Task: estimate the DFT (r2SCAN) result for BaMg2PdGa (space group P4/mmm).
Answer: Ba magnetic moment 0.17 Bohr magnetons, Pd magnetic moment 0.10 Bohr magnetons and Ga magnetic moment 0.03 Bohr magnetons

Q: What does DFT (r2SCAN) give for Co12TmB6 (space group R-3m)?
A: The K_0 is 218 GPa.

Q: What does DFT (r2SCAN) give for Ga3AgCa3 (space group C2/m)?
A: The G is 21.5 GPa, the Young's modulus is 55.9 GPa, the Poisson ratio is 0.30, the crystallographic density D_x is 4.24 g/cc, the hydrostatic bulk modulus is 47.0 GPa and the universal anisotropy is 0.65.

Task: estimate the DFT (r2SCAN) result for Au5Sr (space group P6/mmm).
Answer: formation energy -0.5 eV atom⁻¹

Q: What does DFT (r2SCAN) give for SnFeSc2Si (space group C2/m)?
A: The mean Sc Bader volume is 12.1 Å³, the mean Fe Bader volume is 16.5 Å³, the mean Sn Bader volume is 32.7 Å³ and the mean Si Bader volume is 19.8 Å³.

Task: estimate the r2SCAN+rVV10 result for C22H34Cu2I2O4S4 (space group C2/m).
Answer: ΔE_hull 147 meV/atom, energy of cohesion 4.36 eV atom⁻¹, crystallographic density D_x 2.13 g/cc and spin-orbit-corrected formation energy per atom -0.187 eV atom⁻¹

Task: estimate the DFT (r2SCAN) result for Ta2V4C3S3 (space group C2/c).
Answer: computed energy gap 0.0 eV

Task: estimate the r2SCAN+rVV10 shifted to the HSE06 gap result for C10H8N6 (space group P2_1/c).
Answer: energy at which direct absorption first reaches 1 per micrometre 4.18 eV, computed E_onset − E_g 0.33 eV, energy at which direct absorption first reaches 10 per micrometre 4.21 eV, α_direct at λ = 589 nm 0.00 per μm and ideal solar cell efficiency for a 0.5 μm thick absorber with direct absorption only 0.0 %

Task: estimate the DFT (r2SCAN) result for Rh4Sr3As4 (space group I-43m).
Answer: perceptual lightness L* 73, a* (CIELAB colour) 2, CIELAB b* 6 and CIELAB chroma C* 6

Q: What does DFT (r2SCAN) give for RbHB2P2O9 (space group P2_1/c)?
A: The elastic constant C44 is 25.7 GPa, the elastic constant C55 is 25.6 GPa, the elastic constant C66 is 38.1 GPa, the elastic constant C15 is 3.9 GPa, the elastic constant C25 is 3.2 GPa and the elastic constant C35 is -1.6 GPa.

Q: What does DFT (r2SCAN) give for Hf4Pd (space group I4/mmm)?
A: The DOS at the Fermi level (SOC included) is 0.89 per eV per atom.

Task: estimate the r2SCAN+rVV10 result for Sn5MnSe6 (space group C2/m).
Answer: mean Mn Bader volume 13.5 Å³, mean Sn Bader volume 23.5 Å³ and mean Se Bader volume 29.8 Å³

Q: What does r2SCAN with spin–orbit coupling give for InNaGeS4 (space group Cmcm)?
A: The valence-band spin splitting is 0.00 meV, the valence-band spin-splitting strength α_v is 0.00 eV Å, the magnitude of the conduction-band spin splitting is 0.00 meV and the conduction-band spin-splitting coefficient α is 0.00 eV Å.

Q: What does DFT (r2SCAN) give for NpCuLa2S5 (space group Cmc2_1)?
A: The average volume per atom is 23 A^3/atom.

Q: What does r2SCAN+rVV10 give for C14H24CuN2O10S4 (space group P-1)?
A: The average volume per atom is 10 A^3/atom.

Q: What does DFT (r2SCAN) give for KAgF3 (space group Pnma)?
A: The electron DOS effective mass is 5.2 mₑ, the N_c at 300 K is 3e+20 cm⁻³, the spacing of the two lowest conduction bands in the spin channel of the CBM is 0.00 eV, the effective mass of a hole (m*_h) is 1.4 mₑ, the hole DOS mass m_dh is 2.5 mₑ and the effective density of states in the valence band at 300 K is 9.8e+19 cm⁻³.